| Compound | Space group | Case | Theory | Remark | Result |
|---|---|---|---|---|---|
| Nb2SSe2Te | P3m1 | -0.5% biaxial strain in the (0001) plane | optB88-vdW | - | average DOS within approximately ±0.2 eV of the Fermi level 1.022 states/eV per atom; E_strain 0.602 meV per atom; average in-plane normal stress (+ tensile, − compressive) -0.882 GPa |
| Ga4TeSeS2 | P3m1 | - | PET-OMat-S+D3(BJ) (machine-learned potential) | - | formation energy per atom -0.53 eV atom⁻¹ |
| KLaNBr | R3m | - | PET-OMat-S+D3(BJ) (machine-learned potential) | - | formation energy per atom -1.53 eV atom⁻¹ |
| ZnY4N4O | P-43m, cubic | - | DFT-PBEsol | - | mass density 5.668 g/cc; average nearest-neighbor distance 2.045 Å; cell length a 5.247 Å; mean first-shell distance at the N site 2.016 Å |
| SnMoSe2Te2 | P3m1 | - | DFT (LDA) | doubtful: it includes the strain energy of another functional's geometry | formation energy per atom -0.19 eV atom⁻¹ |
| AlSn | P63/mmc, hexagonal | - | WC | - | calculated band gap Eg 0.00 eV |
| Co5IrTa2 | Amm2, orthorhombic | ε_biax = -3.6% in the (010) plane | DFT-PBE | - | average DOS within approximately ±0.2 eV of the Fermi level 0.921 states/eV per atom |
| CaZrO3 | P4mm | - | DFT-PBE | - | electron effective mass m* 0.67 m_e |
| B2 ZrCu | - | - | WC | - | average DOS within approximately ±0.2 eV of the Fermi level 1.347 states/eV per atom; avg. Fermi velocity vF 3.073 10⁵ m/s |
| M'-yttrium orthotantalate | P2/c, monoclinic | ε_biax = +1% in the (100) plane | AM05 | - | E_strain 2.042 meV per atom; average in-plane normal stress (+ tensile, − compressive) 2.626 GPa |
| NbMoAl10 | R-3 | - | TPSS | - | average DOS within approximately ±0.4 eV of the Fermi level 0.223 states/eV per atom |
| TiTa3Ru4 | Cmmm | - | PET-OMat-S (machine-learned potential) | - | G_VRH 77.91 GPa; polycrystalline Young's modulus (Hill) 210.7 GPa |
| Ga2SeTe2 | R-3m | - | PBE+D3(BJ) | - | cell length a 3.970 Å; lattice constant c 26.62 Å; mass density 6.492 g/cc; average nearest-neighbor distance 2.738 Å |
| Ag2ClBr | R-3m, rhombohedral | ε_biax = -3% in the (0001) plane | DFT-PBE | - | volume per atom 23.0 Å³/atom |
| CdMgCl4 | - | free-standing 2D crystal | DFT-PBEsol | - | calculated direct band gap 4.334 eV |
| Rb2K3Cl5 | C2/m | +1% biaxial strain in the (001) plane | PBE0@PBE | - | calculated direct band gap 7.356 eV |